## GeBiSbTe4 (R3m), neutral Sb vacancy defect, supercell of 28 atoms
rev-vdW-DF2 results
average outward relaxation of the first-neighbor shell around the defect: -0.042 Å
maximum host-atom displacement: 0.291 Å

## Mg3Li2Au (P-3m1), neutral Mg vacancy defect (14-fold site), supercell of 36 atoms
GGA-PBEsol results
average outward relaxation of the first-neighbor shell around the defect: -0.195 Å
maximum host-atom displacement: 2.194 Å

## PtPdGe2 (Pmn2_1), neutral Pd vacancy defect, supercell of 32 atoms
GGA-PBE results
average outward relaxation of the first-neighbor shell around the defect: -0.081 Å
maximum host-atom displacement: 0.221 Å

## Bi3SbSTe5 (P1), neutral Bi vacancy (site 2 of 3), 30-atom cell
PBE+D3(BJ) results
average outward relaxation of the first-neighbor shell around the defect: -0.062 Å
maximum host-atom displacement: 0.368 Å

## W2MoN3 (P3m1), neutral N vacancy defect (site 5 of 6), supercell of 48 atoms
GGA-PBE results
average outward relaxation of the first-neighbor shell around the defect: -0.105 Å
maximum host-atom displacement: 0.142 Å

## ordered W0.5Mo0.5S2 (P-6m2), neutral W-on-S antisite (next to 3 Mo), supercell of 24 atoms
rev-vdW-DF2 results
average outward relaxation of the first-neighbor shell around the defect: -0.058 Å
maximum host-atom displacement: 0.090 Å

## NbWS2Se2 (P3m1), neutral S vacancy defect (next to 3 W), supercell of 24 atoms
PBE+D3(BJ) results
average outward relaxation of the first-neighbor shell around the defect: -0.035 Å
maximum host-atom displacement: 0.041 Å

## Pt3Au2Ag (Amm2), neutral Au vacancy defect (site 1 of 2), supercell of 36 atoms
GGA-PBEsol results
average outward relaxation of the first-neighbor shell around the defect: -0.054 Å
maximum host-atom displacement: 0.092 Å

## GaAl6P7 (Cm), neutral Al vacancy defect (site 5 of 6), supercell of 42 atoms
r²SCAN results
average outward relaxation of the first-neighbor shell around the defect: 0.006 Å
maximum host-atom displacement: 0.032 Å

## Mn3Ni2Si (Fd-3m), neutral Si-on-Ni antisite, supercell of 24 atoms
GGA-PBEsol results
average outward relaxation of the first-neighbor shell around the defect: -0.008 Å
maximum host-atom displacement: 0.084 Å

## ordered PbS0.5Se0.5 (P4/mmm), neutral Se-on-Pb antisite (next to 2 S and 4 Se), supercell of 32 atoms
LDA results
average outward relaxation of the first-neighbor shell around the defect: -0.046 Å
maximum host-atom displacement: 0.296 Å

## CaIn (I4/mmm), neutral In-on-Ca antisite (12-fold site), supercell of 32 atoms
GGA-PBEsol results
average outward relaxation of the first-neighbor shell around the defect: -0.058 Å
maximum host-atom displacement: 0.096 Å